Simulation summary

[r2SCAN+rVV10] Ho2O2Se (0001) (P-3m1) grown on AlF3 (10-11) (R-3c): work of separation W_sep = 1.29 J/m2, shortest interatomic distance across the interface = 1.82 angstrom, potential step due to the interface dipole = -3.35 eV
[r2SCAN+rVV10] R3m ZrCl2(0001) on P-3m1 Ho2O2Se(0001): work of separation W_sep = 0.306 J/m2, shortest interatomic distance across the interface = 3.20 angstrom, potential step due to the interface dipole = -0.210 eV
[r2SCAN+rVV10 with HSE06 band edges] SmSF (001) (P4/nmm)/CaS (100) (Fm-3m) heterojunction (remark: 4f levels left out): valence band offset (film relative to the substrate) = 0.247 eV, conduction band offset (film relative to the substrate) = -1.11 eV
[r2SCAN+rVV10] P63/mmc TaS2(0001) on Pnna BiTaO4(010): shortest interatomic distance across the interface = 3.21 angstrom, potential step due to the interface dipole = 0.749 eV